Simulation summary

[rev-vdW-DF2] RuF4 adsorbed at the Ru/Si-terminated (110) face of CsCl-type RuSi (remark: this method missed its lab check on binding energies): adsorption Gibbs free energy ΔG_ads(T, p) at T = 200 °C and p = 10 Pa, harmonic approximation = -2.25 eV, adsorption Gibbs free energy ΔG_ads(T, p) at T = 300 °C and p = 10 Pa, harmonic approximation = -1.94 eV, adsorption Gibbs free energy ΔG_ads(T, p) at T = 400 °C and p = 10 Pa, harmonic approximation = -1.64 eV
[rev-vdW-DF2] the reaction Mo(CH2CHCH2)Cp(CO)2* → MoCp(CO)2* + CH2CHCH2* on Mo(110) precovered with 4.6 H per nm², 1.75 nm² cell (remark: this method missed its lab check on clean surfaces' barriers; only an estimate, as no saddle converged): ETS − E(gas-phase reactant) = -4.98 eV